Simulation summary

triclinic Hg3STe2 [P1]
functional: DFT-r2SCAN
heat of formation: -0.2 eV/atom

orthorhombic TiSiO4 [Pmmm]
functional: DFT (LDA)
remark: doubtful: it includes the strain energy of another functional's geometry
heat of formation: -3.1 eV/atom

orthorhombic ScPd4ZnGa2 [Immm]
functional: DFT-PBEsol
heat of formation: -0.7 eV/atom

rhombohedral ordered Mg0.8Cd0.2S0.6Se0.4 [R3m]
functional: DFT-PBEsol
heat of formation: -1.2 eV/atom

orthorhombic Ti3Sb [Cmcm]
functional: r²SCAN+rVV10
heat of formation: -0.4 eV/atom

tetragonal CaMgZnSi2 [I-4m2]
functional: SCAN
remark: doubtful: it includes the strain energy of another functional's geometry
heat of formation: -0.3 eV/atom

Nb2Ag [Cmmm]
functional: DFT-PBEsol
heat of formation: 0.2 eV/atom

rhombohedral AsSe2 [R-3m]
functional: OFR2
remark: doubtful: it includes the strain energy of another functional's geometry
heat of formation: 0.0 eV/atom

TlGaTe2 [Ama2]
functional: DFT-HSE06
heat of formation: -0.4 eV/atom

cubic Cd3SbI3 [Pm-3m]
functional: SCAN
heat of formation: -0.4 eV/atom

tetragonal SrHg2Ga2 [P4/nmm]
functional: DFT-PBEsol
heat of formation: -0.4 eV/atom

InGa3Al4P8 [R3m]
functional: MACE-MPA-0+D3(BJ) (machine-learned potential)
heat of formation: -0.5 eV/atom

orthorhombic TiTa2NiAl8 [Pmm2]
functional: DFT-PBEsol
heat of formation: -0.3 eV/atom

orthorhombic CaMgPb2P4 [Ama2]
functional: DFT-r2SCAN
heat of formation: -0.2 eV/atom

tetragonal ordered In0.4Ga0.2Al0.4N [I-4m2]
functional: PET-OMAD-S (machine-learned potential)
heat of formation: -0.7 eV/atom

rhombohedral ordered Ba0.5Sr0.5LaNO [R3m], R3m ordering, 10% unlike pairs
functional: DFT-r2SCAN
heat of formation: -2.2 eV/atom